Computed values

With DFT-HSE06, we obtain for the bismuth indium selenide BiInSe₂ [R3̄m] a volume of 29.0 Å³/atom. Calculations on Mg1 N16 Sc6 Ti8 Zn1 [P222] with r2SCAN, from the optical spectrum yield a plasma energy of the free electrons of 4.20 eV. With a learned potential, Reuss's bound at 300 K, on a structure that the potential relaxed and DFT didn't, we obtain for B1 O3 Tb1 [C2/c] a Reuss bulk modulus at 300 K by a learned potential of 166.1 GPa. Calculations on LiY2NCl2 [P-3m1] with r2SCAN+D4, from the optical spectrum yield a plasma energy of the free electrons of 2.64 eV.